[optB88-vdW//r²SCAN+rVV10] clean (110) surface of molybdenum, reaction Ru(tmm)(CO)3 → Ru(tmm)(CO)2* + CO* (Ru(tmm)(CO)3 = tricarbonyl(trimethylenemethane)ruthenium) at a full inhibitor layer of (dimethylamino)trimethylsilane (bound by SiMe3(NMe2) → SiC5H14N* + ½ H2; 2.0 per nm²), less one molecule per cell,, cell footprint 1.54 nm² (remark: not checked against measurements): reaction energy from the separated reactants to the adsorbed products = -4.47 eV
[r²SCAN+rVV10//rev-vdW-DF2] the reaction Ru(cyclo[C(CHCH3)CHCHCHCHCH])(chd)* → Ru(chd)* + cyclo[C(CHCH3)CHCHCHCHCH]* on Ru(0001), chd: 1,3-cyclohexadiene (remark: this method puts whole depositions too far uphill): reaction energy at infinite separation of the adsorbed species = -0.41 eV
[RPBE//r²SCAN+rVV10] amorphous SiO2 with a free OH density of 1.4 nm⁻², etch step (*O)3SiF + HF(g) → (*O)2SiF2 + *OH (HF breaking the Si-O back bond), reacting Si: initial d(Si-F) = 1.58 Å, d(Si-O) = 1.63, 1.63, 1.65 Å, 1.65 Å bond broken, 1.45 nm² supercell (remark: not checked against measurements; one patch of a glass that a learned potential made; one site of one small amorphous model; other bonds change too; the surface is metastable, as it has a lower form): product energy relative to the separated reactants = -1.54 eV